Simulation summary

LDA gives La substituting for Mo in A15 Mo3Sn [Pm-3n] (16.7% La) a DOS within ~0.4 eV of EF of 0.786 states/eV per atom.
rVV10 predicts that Si substituting for Al (SiAl) (site 2 of 3) in ordered In0.25Al0.75Te [P63mc] (1/18 substitution) has a theoretical highest occupied to lowest unoccupied eigenvalue gap of 0.000 eV.
r2SCAN+SOC predicts that CsZnAs (11-20) [P-6m2] (thickness t = 10.6 Å) has an electron affinity χ of 2.02 eV.
r2SCANh gives Na3AuO2 [P42/mnm] a theoretical max. energy gap near EF of 2.798 eV and a theoretical highest occupied to lowest unoccupied eigenvalue gap of 2.798 eV.
LDA gives LaZnAl [P4/nmm] a DOS within ~0.4 eV of EF of 0.798 states/eV per atom.
r2SCAN predicts that Mg substituting for Al (MgAl) (site 9 of 9) in ordered In0.1Al0.9Sb [P1] (1/18 substitution) has a theoretical max. energy gap near EF of 1.269 eV and a theoretical highest occupied to lowest unoccupied eigenvalue gap of 0.000 eV.
HISS predicts that a slab cut parallel to the (100) plane of AgBS2 (slab thickness of about 13 Å, indexed in the ordered cell, S atoms nearest the surface replaced with Se) has an electron affinity χ of 3.97 eV.
PET-OMat-S (machine-learned potential) predicts that Co4Pt5Cu (101) [P4/mmm] (thickness t = 10.6 Å) has a surface formation energy of 2.01 J m-2.
BLYP gives ordered Hf0.2Zr0.8N [I4/mmm] a DOS within ~0.4 eV of EF of 0.343 states/eV per atom.
HSE06 predicts that Ca2Mg3Pd [R-3m] has a DOS within ~0.4 eV of EF of 0.474 states/eV per atom.
PBEsol+DMFT gives cobalt(II) telluride [P4/nmm] a largest lasting magnetic moment of any d shell in the paramagnetic regime of 0.267 Bohr magnetons and a max. d-shell μ_inst of 1.452 Bohr magnetons.
r2SCAN+D3(BJ) gives a Zn atom occupying a B lattice site (site 1 of 3) in AlBN<sub>2</sub> [Imm2, orthorhombic] (25% Zn substitution) a lattice parameter a of 2.714 angstrom, a cell parameter along the b axis of 23.90 angstrom, a cell parameter along the c axis of 4.969 angstrom, an average distance from the dopant site to its 3 nearest neighbors of 1.797 angstrom and an atomic volume change ΔΩ/Ω0 of 6.168 %.
HSE06 gives MgYAl [P-62m] (remark: doubtful: it includes the strain energy of another functional's geometry) an E_f of -0.40 eV/atom.
rev-vdW-DF2 predicts that SrMg2Pd [Cmcm] has a DOS within ~0.4 eV of EF of 0.529 states/eV per atom.
r2SCAN predicts that In4PAsSb2 [Amm2] has a theoretical energy band gap of 0.00 eV.
r2SCAN predicts that HgZn2S3 (010) [Fdd2] (thickness t = 5.9 Å) has an electron affinity χ of 3.88 eV.